Calculated properties

Crystal, Space group, Case, Theory, Remark, F adsorption energy (r2SCAN) [eV]
cubic Ti3GeN(100) surface, Pm-3m, slab: large, r2SCAN meta-GGA, -, -2.452
monoclinic Ti9O2N4, C2/m, slab: large, r2SCAN meta-GGA, −2.49 eV on another face, -2.276
rhombohedral Zr19C18O(23-52) surface, R-3, -, r2SCAN meta-GGA, -, -1.558
orthorhombic sodium strontium tantalum oxide NaSrTa2O6(310) surface, Cmmm, -, r2SCAN meta-GGA, -, -3.031
TiNbMo, Fmm2, (001) surface, r2SCAN meta-GGA, -, -2.953
rhombohedral scandium hafnium nitride ScHfN2(10-14) surface, R-3m, slab: large, r2SCAN meta-GGA, -, -2.432
B2 RuGa(110) surface, -, -, r2SCAN meta-GGA, -, -0.139
WSi, P4/nmm, "(110) surface, slab: large", r2SCAN meta-GGA, -, -1.039
rhombohedral zirconium oxide Zr3O(11-26) surface, R32, -, r2SCAN meta-GGA, -, -3.289
orthorhombic LaCu3 intermetallic, Pnma, "(010) face, slab: large", r2SCAN meta-GGA, -, -2.401
hexagonal zirconium tin oxide Zr5Sn3O(10-10) surface, P63/mcm, slab: large, r2SCAN meta-GGA, -, -2.418
Ti2SnC MAX phase, P63/mmc, "(10-10) surface, slab: large", r2SCAN meta-GGA, -, -1.78
orthorhombic manganese cobalt germanide Mn2CoGe(112) surface, Imm2, -, r2SCAN meta-GGA, -, -1.28
rhombohedral erbium zirconium nitride ErZrN2(10-14) surface, R-3m, -, r2SCAN meta-GGA, -, -2.373
Ti3PtN, R-3c, "(01-12) surface, slab: large", r2SCAN meta-GGA, -, -2.632
hafnium lead carbide MAX phase(0001) surface, -, -, r2SCAN meta-GGA, -, -3.19
tetragonal Sc4CoNi2 intermetallic, I4/mmm, "(001) face, slab: large", r2SCAN meta-GGA, -, -2.862
Ba8CoNb6O24, P-3m1, (0001) surface, r2SCAN meta-GGA, -, 0.676
orthorhombic Mg2AuAl intermetallic, Cmcm, "(112) face, slab: large", r2SCAN meta-GGA, -, -2.108
Nb5Pt3O, P63/mcm, (10-10) surface, r2SCAN meta-GGA, -, -2.462
rhombohedral Y2Fe3Al intermetallic, R-3m, "(11-23) face, slab: large", r2SCAN meta-GGA, -, -2.908
Hf3Zr2Ge3, P63/mcm, "(11-22) surface, slab: large", r2SCAN meta-GGA, -, -3.381
tetragonal zinc nickel oxide ZnNi2O4(110) surface, I41/a, -, r2SCAN meta-GGA, -, 0.089
monoclinic hafnium tantalum carbide Hf2Ta2C3, C2/m, -, r2SCAN meta-GGA, −2.86 eV on another face, -2.111
TiIrSn, F-43m, "(100) surface, slab: large", r2SCAN meta-GGA, -, -1.417
orthorhombic hafnium zinc nitride Hf2ZnN(150) surface, Cmcm, -, r2SCAN meta-GGA, -, -2.387
orthorhombic hafnium titanium nitride HfTi2N(100) surface, Cmmm, -, r2SCAN meta-GGA, -, -2.958
Zr2TiN, Immm, (001) surface, r2SCAN meta-GGA, -, -3.043
MgZn2-type YRu2(10-12) surface, -, slab: large, r2SCAN meta-GGA, -, -2.661
cubic Zr (zirconium), Fm-3m, (100) face, r2SCAN meta-GGA, -, -2.603
tetragonal titanium vanadium nitride Ti4VN4(001) surface, I4/m, -, r2SCAN meta-GGA, -, -1.929
Ru (elemental ruthenium), -, (0001) face, r2SCAN meta-GGA, -, -0.404